CsBCl3 [Pnnm] was studied in r2SCAN+rVV10, where its average partial charge on cesium by Bader partitioning equals 0.88 e, its average partial charge on boron by Bader partitioning equals 1.35 e and its average partial charge on chlorine by Bader partitioning equals -0.74 e. CaLaCu₂O₅ [P4/mmm, tetragonal] was studied in r2SCAN, where its PDOS(E_F) of calcium 3d orbitals per eV per atom of Ca equals 0.009, its PDOS(E_F) of lanthanum 5d orbitals per eV per atom of La equals 0.001, its PDOS(E_F) of lanthanum 4f orbitals per eV per atom of La equals 0.001, its PDOS(E_F) of copper 3d orbitals per eV per atom of Cu equals 0.11 and its PDOS(E_F) of oxygen 2p orbitals per eV per atom of O equals 0.074. Within r2SCAN+U, RbCeMgBr₆ [P3̄1c, trigonal] is found to have an n-type DOS effective mass of 29 m_0, a conduction-band effective DOS at 300 K of 4e+21 cm⁻³, a gap to the next-higher conduction band in the same spin channel of 0.00 eV, an energy separation to the opposite-spin conduction band minimum of 0.85 eV, a hole DOS effective mass of 23 m_0 and a valence-band effective DOS at 300 K of 2.7e+21 cm⁻³. Sc₂MgRuC [P4/mmm, tetragonal] was studied in r2SCAN, where its volume per atom equals 16.7 A^3/atom. Ho₂Be₂GeO₇ melilite was studied in r2SCAN, where its average Bader volume of Ho equals 12.9 Å³, its average Bader volume of Be equals 1.3 Å³, its average Bader volume of Ge equals 7.0 Å³ and its average Bader volume of O equals 13.3 Å³. Within r2SCAN shifted to the HSE06 gap, La₂Bi₂O₇ [P2₁, monoclinic] is found to have a computed offset of the absorption onset above the band gap of 0.01 eV, a direct absorption edge (α = 10 μm⁻¹) of 3.28 eV, an absorption coefficient at 589 nm from direct transitions of 4.0 per μm and a maximum theoretical PV efficiency for a 0.5-micrometer-thick absorber (direct absorption only) of 31.8 %. Rb2CdP2O6 [R-3m] was studied in r2SCAN, where its formation energy from the elements equals -2.19 eV per atom. TlVF4 [P21/m] was studied in r2SCAN+U shifted to the HSE06 gap, where its refractive index n along [010] at λ = 589 nm equals 1.68, its refractive index at 589 nm for light polarized at 9° to a equals 1.69 and its refractive index at 589 nm approximately along c* equals 1.71. Within r2SCAN+U, CsV(SO4)2 [P-3] is found to have a modulus of rigidity (G) of 23.1 GPa, a Young's modulus of 55.0 GPa, a Poisson's ratio (μ) of 0.19, a theoretical density of 3.40 g cm⁻³, a bulk modulus under hydrostatic loading of 28.7 GPa and an A^U of 0.76. MoCrRuPt [Pmmm] was studied in r2SCAN, where its nearest-neighbour bond length d(Cr–Pt) equals 2.68 Å and its nearest-neighbour bond length d(Mo–Ru) equals 2.68 Å. TiFeAl₂ [F4̄3m, cubic] was studied in r2SCAN, where its reflectivity (450 nm) equals 47 %, its reflectivity (550 nm) equals 50 %, its reflectivity (633 nm) equals 55 % and its reflectivity (650 nm) equals 56 %. Ti2PdN [R3m] was studied in r2SCAN, where its wavelength of the dip in reflectivity equals 460 nm and its reflectance at the dip equals 48 %.